Crystal  Space group  Case  Method  Remark  Result
Cu2SnO2  C2/c  on the lattice of Cu2PbO2  HISS  -  calculated min. direct gap 2.949 eV
Li4PbSb2  R-3m  -  HSE06  -  calculated energy gap 0.97 eV
ordered In0.2Ga0.8P0.2As0.8  R3m  -  HSE06  -  formation energy per atom -0.42 eV atom⁻¹
Cs2Rb4OTe2  C2/m  -  r2SCAN+D3(BJ)-ATM  doubtful  reciprocal of the direction-averaged inverse hole effective mass 4.563 m_e
PtAl5  P-3m1  -  PET-OMat-S (machine-learned potential)  -  volume 16.1 Å3/atom
HfTiZnCu  P4mm  -  PET-OMat-S (machine-learned potential)  -  Voigt–Reuss–Hill shear modulus 40.50 GPa; polycrystalline Young's modulus (Hill) 108.2 GPa; elastic constant C11 159.6 GPa; elastic constant C12 71.27 GPa; elastic constant C13 104.1 GPa; elastic constant C33 114.3 GPa
MgCd5S2Te4  P3m1  -  evGW0@PBEsol  -  calculated min. direct gap 0.918 eV
Mo2PtNi  Pmm2  -  PBEsol  -  ν_VRH 0.305; longitudinal sound velocity v_l (polycrystalline) 5.836 km s⁻¹; transverse acoustic velocity v_T in polycrystalline form 3.089 km s⁻¹; Debye temperature Θ_D from the average sound velocity 427.3 K
FrTlBr2  R-3m  -  mBEEF  -  volume 45.7 Å3/atom
ZrV2B6  P6/mmm  -  PBEsol  -  calculated energy gap 0.00 eV
NaAg2AlCl6  R3  -  PBEsol  -  volume 21.9 Å3/atom
BaVPO6  P312  -  B3PW91  -  calculated min. direct gap 3.219 eV